Calculated properties

When YNi4In(100) (F-43m, No. 216) (nonmagnetic calculation) is calculated with r2SCAN+rVV10, the surface formation energy is 2.01 J m-2.
We ran r2SCAN+rVV10 on the (110) surface of CaSnS3 (C2/c) and found that its surface formation energy is 0.50 J m-2.
When Hf2Bi(001) (I4/mmm, No. 139) (alternative termination) is calculated with r2SCAN+rVV10, the surface formation energy is 1.40 J m-2.
We ran DFT-PBE on Zr2Ir(001) (I4/mmm, No. 139) and found that its surface formation energy is 1.86 J m-2.
When the (111) surface of YCuSb (F-43m) is calculated with DFT-r2SCAN, the surface formation energy is 0.69 J m-2.
We ran r2SCAN+rVV10 on LaSI(100) (Pbca, No. 61) and found that its surface formation energy is 0.36 J m-2.
We ran DFT-r2SCAN on the (21-30) surface of ScRh3B2 (P6/mmm) and found that its surface formation energy is 2.08 J m-2.
When LiY2Ru(100) (Amm2, No. 38) (alternative termination) is calculated with r2SCAN+rVV10, the surface formation energy is 1.11 J m-2.
We ran DFT-PBE on Pt2Be(100) (Fm-3m, No. 225) and found that its surface formation energy is 1.63 J m-2.
When B2 HfPt(211) is calculated with DFT-r2SCAN (remark: perhaps lowered by a distortion), the surface formation energy is 1.37 J m-2.
We ran DFT-r2SCAN on IrPS(100) (P213, No. 198) and found that its surface formation energy is 1.67 J m-2.
When KIr2B2H(001) (P4/mmm, No. 123) is calculated with DFT-r2SCAN, the surface formation energy is 0.36 J m-2.
We ran DFT-PBE on CsLa2Au3Ge3(0001) (P-6m2, No. 187) and found that its surface formation energy is 0.26 J m-2.
We ran r2SCAN+rVV10 on Fe5S12(100) (C2/m, No. 12) (nonmagnetic calculation) and found that its surface formation energy is 0.65 J m-2.
When the (110) surface of SnP (I4mm) is calculated with r2SCAN+rVV10, the surface formation energy is 0.67 J m-2.
When CeZrReOs3(0001) (P-3m1, No. 164) is calculated with DFT-PBE, the surface formation energy is 1.88 J m-2.
We ran DFT-r2SCAN on BaPd2Si(011) (Pnma, No. 62) and found that its surface formation energy is 0.46 J m-2.
When CaBe2Ge2-type BaPt2As2(111) is calculated with DFT-r2SCAN, the surface formation energy is 0.60 J m-2.
We ran DFT-PBE on Sc2MgGa2(100) (P4/mbm, No. 127) and found that its surface formation energy is 1.28 J m-2.
We ran DFT-PBE on LiBa3N(10-10) (P63/mmc, No. 194) and found that its surface formation energy is 0.24 J m-2.
We ran DFT-r2SCAN on NaSr2Pd2(112) (Immm, No. 71) and found that its surface formation energy is 0.55 J m-2.
We ran DFT-PBE on Sr2Pd2Al(001) (Immm, No. 71) and found that its surface formation energy is 0.55 J m-2.
When In3SnI5(10-11) (P-3m1, No. 164) is calculated with r2SCAN+rVV10, the surface formation energy is 0.13 J m-2.
We ran DFT-r2SCAN on RhPtGe(301) (Pnma, No. 62) and found that its surface formation energy is 1.67 J m-2.
We ran r2SCAN+rVV10 on the (311) surface of PtBe5 (F-43m) (remark: may be polar) and found that its surface formation energy is 2.63 J m-2.
We ran DFT-r2SCAN on the (201) surface of YRhGe (Pnma) and found that its surface formation energy is 1.47 J m-2.
When HfZrReCu(111) (F-43m, No. 216) (alternative termination) is calculated with r2SCAN+rVV10, the surface formation energy is 2.31 J m-2.
When the (001) surface of CaPb(OH)4 (P2/m) is calculated with r2SCAN+rVV10, the surface formation energy is 0.34 J m-2.
We ran DFT-r2SCAN on Ca6GaBiO2(110) (Fm-3m, No. 225) (alternative termination) and found that its surface formation energy is 1.14 J m-2.
When GeI2(011) (Pmmn, No. 59) is calculated with r2SCAN+D4 (remark: perhaps lowered by a distortion), the surface formation energy is 0.10 J m-2.
We ran DFT-PBE on CaAl2Ge2(10-11) (P-3m1, No. 164) and found that its surface formation energy is 0.54 J m-2.
When ThIrSn3(112) (I4mm, No. 107) is calculated with r2SCAN+rVV10, the surface formation energy is 0.75 J m-2.